First-principles data

According to r2SCAN, Zn2SSe (P3m1, #156) ((0001) biaxial strain, ε = +1%) has a mean atomic volume of 21.4 Å³/atom.

At the r2SCAN level, LaFe2C2 (Fmmm) shows a mean atomic volume of 12.3 Å³/atom.

At the MACE-MPA-0 (machine-learned potential) level, AuCuGa (P3m1) shows a mean atomic volume of 15.5 Å³/atom.

According to HSE06, IrCuSrGe2 (I-4m2, #119) has a mean atomic volume of 19.0 Å³/atom.